Simulation summary

DFT (r2SCAN) run on silver(I,III) oxide (space group P4_2/mmc) finished: ΔHf = -0.15 eV atom⁻¹ [observed: Ag2O2 (P21/c): formation enthalpy -24.3 kJ/mol (single crystal, 298 K)]
DFT (r2SCAN) run on BaK2Mo2O8 (space group R-3m) finished: ΔHf = -2.51 eV atom⁻¹
r2SCAN+rVV10 run on As4IKO6 (space group P6/mmm) finished: ΔHf = -1.40 eV atom⁻¹
r2SCAN+rVV10 run on 4H-tin(IV) selenide (space group P6_3mc) finished: ΔHf = -0.44 eV atom⁻¹ [observed: SnSe2 (P-3m1): formation enthalpy -124.7 kJ/mol (298 K)]
DFT (r2SCAN) run on europium(III) arsenate (space group I4_1/amd) finished: ΔHf = -2.29 eV atom⁻¹
r2SCAN+U run on Bi2MgMnO6 (space group R3) finished: ΔHf = -1.87 eV atom⁻¹
r2SCAN+rVV10 run on Ba3LaS4 (space group P2/c) finished: ΔHf = -2.42 eV atom⁻¹
DFT (r2SCAN) run on Ca2F2O2 (space group C2/m) finished: ΔHf = -3.20 eV atom⁻¹
r2SCAN+rVV10 run on As2CdSr2 (space group Cmc2_1) finished: ΔHf = -1.15 eV atom⁻¹
DFT (r2SCAN) run on Al2Mg3O12Si3 (space group Ia-3d) finished: ΔHf = -3.11 eV atom⁻¹ [observed: formation enthalpy -6298 kJ/mol (pyrope, 298 K)]
DFT (r2SCAN) run on SnB2S4 (space group Cccm) finished: ΔHf = -0.45 eV atom⁻¹
DFT (r2SCAN) run on SrSnTeO6 (space group P312) finished: ΔHf = -1.96 eV atom⁻¹